Simulation summary

| Compound | Space group | Functional | Energy of formation [eV per atom] |
|---|---|---|---|
| Sn2Ge3Si3 | P3m1 | MACE-MPA-0 (machine-learned potential) | 0.10 |